Compound; Space group; Theory; Remark; Volume per atom [Å³ per atom]
Fe3Ni3Ga2; Fmmm; HSEsol; doubtful: it relaxed to a cell whose proportions differ from the given one's by over 8%; 11.9